Simulation summary

Crystal	Symmetry	Theory	Enthalpy of formation [eV atom⁻¹]
Br4LiMn	I-4	PET-OMat-S (machine-learned potential)	-1.08